{"compound": "amorphous 1:3:2 indium-gallium-zinc oxide", "system": "O atom (neighbours Ga at 1.82 Å (which has 4 O), Zn at 1.91 Å (4 O), Zn at 1.94 Å (4 O); 2.64 Å from the defect) at interstitial H (charge -1; as H on metal; nearest metals Zn at 1.6 Å, Ga at 1.9 Å, Ga at 2.7 Å, Zn at 2.7 Å and Zn at 3.6 Å)", "method": "r2SCAN meta-GGA", "remark": "not checked against measurements; a learned potential made the glass; usually not the lowest form at this charge; without the cell's charged background, about 0.2 eV higher per unit of positive charge; with the core hole its sign may differ", "initial-state O 1s binding energy relative to the average for oxygen in the defect-free film [eV]": -0.76, "initial-state oxygen 1s core-electron binding energy minus that of the same atom without the defect [eV]": -1.01}
{"compound": "non-crystalline In-Zn oxide of metal composition In:Zn = 1:1", "system": "O atom (bonded to 2 In and 2 Zn; 3.97 Å from the defect) at interstitial H (charge +1; as a hydroxyl; nearest metals In at 2.6 Å, In at 2.7 Å, In at 2.8 Å, Zn at 3.0 Å and In at 3.1 Å)", "method": "r2SCAN meta-GGA", "remark": "not checked against measurements; a learned potential made the glass; without the cell's charged background, about 0.2 eV higher per unit of positive charge; with the core hole its sign may differ", "initial-state O 1s binding energy relative to the average for oxygen in the defect-free film [eV]": -0.18, "initial-state oxygen 1s core-electron binding energy minus that of the same atom without the defect [eV]": 0.12}
{"compound": "amorphous In-Ga-Zn oxide (In:Ga:Zn = 3:1:1)", "system": "O atom (bonded to 3 In; 3.00 Å from the defect) at an O vacancy with one H 3.6 Å away (charge -1; as H on metal; the missing O was bonded to 2 In and 1 Zn; the metals nearest to the vacant site are In at 1.6 Å, In at 2.1 Å, In at 2.2 Å, Zn at 2.6 Å and Zn at 3.1 Å)", "method": "r2SCAN meta-GGA", "remark": "not checked against measurements; a learned potential made the glass; it may ionize in a larger cell; metals trap two of the electrons, and in HSE06 such forms are almost never as stable as charge +1; without the cell's charged background, about 0.2 eV higher per unit of positive charge; with the core hole its sign may differ", "initial-state O 1s binding energy relative to the average for oxygen in the defect-free film [eV]": -0.44, "initial-state oxygen 1s core-electron binding energy minus that of the same atom without the defect [eV]": 0.08}
{"compound": "amorphous In-Ga-Zn oxide (In:Ga:Zn = 2:3:1)", "system": "O atom (bonded to 2 In and 1 Zn; to 3 In without the defect; 1.66 Å from the defect) at interstitial H (charge -1; as a hydroxyl; nearest metals Zn at 2.2 Å, In at 2.4 Å, In at 2.6 Å, In at 2.8 Å and Ga at 3.3 Å)", "method": "r2SCAN meta-GGA", "remark": "not checked against measurements; a learned potential made the glass; metals trap two of the electrons, and in HSE06 such forms are almost never as stable as charge +1; without the cell's charged background, about 0.2 eV higher per unit of positive charge; with the core hole its sign may differ", "initial-state O 1s binding energy relative to the average for oxygen in the defect-free film [eV]": -1.05, "initial-state oxygen 1s core-electron binding energy minus that of the same atom without the defect [eV]": -0.51}
{"compound": "amorphous 1:3:6 indium-gallium-zinc oxide", "system": "O atom (of a hydroxyl; neighbours Zn at 1.99 Å (which has 4 O), Zn at 2.01 Å (4 O), Zn at 2.04 Å (4 O); H at 0.971 Å; 0.97 Å from the defect) at interstitial H (charge +1; as a hydroxyl; nearest metals Zn at 2.5 Å, Zn at 2.5 Å, Zn at 2.6 Å, Ga at 3.1 Å and In at 3.6 Å)", "method": "r2SCAN meta-GGA", "remark": "not checked against measurements; a learned potential made the glass; includes a lasting rearrangement of the glass; without the cell's charged background, about 0.2 eV higher per unit of positive charge; with the core hole its sign may differ", "initial-state O 1s binding energy relative to the average for oxygen in the defect-free film [eV]": 1.30, "initial-state oxygen 1s core-electron binding energy minus that of the same atom without the defect [eV]": 1.53}
{"compound": "non-crystalline In-Zn oxide of metal composition In:Zn = 1:2", "system": "O atom (bonded to 2 In and 2 Zn; 2.63 Å from the defect) at an O vacancy holding two H (charge +2; as one H on metal and a hydroxyl; the missing O was bonded to 2 In and 2 Zn; nearest metals In at 2.1 Å, Zn at 2.1 Å, Zn at 2.4 Å, In at 2.8 Å and Zn at 3.0 Å)", "method": "r2SCAN meta-GGA", "remark": "not checked against measurements; a learned potential made the glass; without the cell's charged background, about 0.2 eV higher per unit of positive charge; with the core hole its sign may differ", "initial-state O 1s binding energy relative to the average for oxygen in the defect-free film [eV]": 0.29, "initial-state oxygen 1s core-electron binding energy minus that of the same atom without the defect [eV]": 0.10}
{"compound": "amorphous 4:1:1 indium-gallium-zinc oxide", "system": "O atom (bonded to 2 In, 1 Ga and 1 Zn; 3.72 Å from the defect) at an O vacancy holding two H (charge +2; as one H on metal and a hydroxyl; the missing O was bonded to 3 In and 1 Zn; nearest metals In at 2.1 Å, In at 2.3 Å, Zn at 2.3 Å, In at 2.6 Å and Ga at 3.3 Å)", "method": "r2SCAN meta-GGA", "remark": "not checked against measurements; a learned potential made the glass; without the cell's charged background, about 0.2 eV higher per unit of positive charge; with the core hole its sign may differ", "initial-state O 1s binding energy relative to the average for oxygen in the defect-free film [eV]": 0.47, "initial-state oxygen 1s core-electron binding energy minus that of the same atom without the defect [eV]": 0.17}
{"compound": "amorphous 1:1:2 indium-gallium-zinc oxide", "system": "O atom (bonded to 1 In, 1 Ga and 2 Zn; 3.07 Å from the defect) at an O vacancy holding two H (charge +2; as one H on metal and a hydroxyl; the missing O was bonded to 2 In and 2 Zn; nearest metals Zn at 1.9 Å, In at 2.2 Å, In at 2.5 Å, Zn at 2.6 Å and Ga at 3.3 Å)", "method": "r2SCAN meta-GGA", "remark": "not checked against measurements; a learned potential made the glass; without the cell's charged background, about 0.2 eV higher per unit of positive charge; with the core hole its sign may differ", "initial-state O 1s binding energy relative to the average for oxygen in the defect-free film [eV]": 0.52, "initial-state oxygen 1s core-electron binding energy minus that of the same atom without the defect [eV]": 0.22}
{"compound": "non-crystalline In-Zn oxide of metal composition In:Zn = 5:1", "system": "O atom (bonded to 3 In; 3.15 Å from the defect) at an O vacancy (charge +2; the missing O was bonded to 3 In; nearest metals In at 2.3 Å, In at 2.5 Å, In at 3.2 Å, In at 3.6 Å and In at 3.7 Å)", "method": "r2SCAN meta-GGA", "remark": "not checked against measurements; a learned potential made the glass; includes a lasting rearrangement of the glass; without the cell's charged background, about 0.2 eV higher per unit of positive charge; with the core hole its sign may differ", "initial-state O 1s binding energy relative to the average for oxygen in the defect-free film [eV]": -0.51, "initial-state oxygen 1s core-electron binding energy minus that of the same atom without the defect [eV]": 0.24}
{"compound": "amorphous In-Ga-Zn oxide (In:Ga:Zn = 1:4:1)", "system": "O atom (of a hydroxyl; neighbours Ga at 1.91 Å (which has 4 O), Zn at 2.19 Å (4 O), In at 2.37 Å (6 O); H at 0.989 Å; 0.99 Å from the defect) at interstitial H (charge +1; as a hydroxyl; nearest metals Ga at 2.3 Å, Zn at 2.3 Å, Ga at 2.4 Å, Ga at 2.5 Å and In at 2.8 Å)", "method": "r2SCAN meta-GGA", "remark": "not checked against measurements; a learned potential made the glass; without the cell's charged background, about 0.2 eV higher per unit of positive charge; with the core hole its sign may differ", "initial-state O 1s binding energy relative to the average for oxygen in the defect-free film [eV]": 0.91, "initial-state oxygen 1s core-electron binding energy minus that of the same atom without the defect [eV]": 1.61}
{"compound": "amorphous Ga-Zn oxide (Ga:Zn = 1:5)", "system": "O atom (bonded to 4 Zn; 3.33 Å from the defect) at an O vacancy holding one H (charge -1; as H on metal; the missing O was bonded to 4 Zn; nearest metals Zn at 1.6 Å, Zn at 1.8 Å, Zn at 1.8 Å, Zn at 2.5 Å and Zn at 3.4 Å)", "method": "r2SCAN meta-GGA", "remark": "not checked against measurements; a learned potential made the glass; metals trap two of the electrons, and in HSE06 such forms are almost never as stable as charge +1; without the cell's charged background, about 0.2 eV higher per unit of positive charge; with the core hole its sign may differ", "initial-state O 1s binding energy relative to the average for oxygen in the defect-free film [eV]": -0.09, "initial-state oxygen 1s core-electron binding energy minus that of the same atom without the defect [eV]": 0.09}
{"compound": "non-crystalline Ga-Zn oxide of metal composition Ga:Zn = 5:1", "system": "O atom (bonded to 3 Ga; 2.80 Å from the defect) at an O vacancy with one H 2.9 Å away (charge -1; as H on metal; the missing O was bonded to 3 Ga; the metals nearest to the vacant site are Ga at 1.5 Å, Ga at 1.6 Å, Ga at 2.1 Å, Ga at 3.1 Å and Ga at 3.5 Å)", "method": "r2SCAN meta-GGA", "remark": "not checked against measurements; a learned potential made the glass; metals trap two of the electrons; without the cell's charged background, about 0.2 eV higher per unit of positive charge; with the core hole its sign may differ", "initial-state O 1s binding energy relative to the average for oxygen in the defect-free film [eV]": 0.23, "initial-state oxygen 1s core-electron binding energy minus that of the same atom without the defect [eV]": -0.11}